Calculated properties

According to r2SCAN+rVV10, KAmS2 (R-3m) has a barycentre of the filled part of the S 3p band referenced to the Fermi energy of -2.57 eV.
At the r2SCAN+rVV10 level, Sn4As6P (Cc) shows an atomic volume of 26.2 Å³ per atom.